[DFT (r2SCAN)] Ta5CN4 (P-6m2), P substituting for N (site 2 of 2), 1 in 16: density of states N(E) averaged over approximately EF ± 0.4 eV = 0.296 states/eV per atom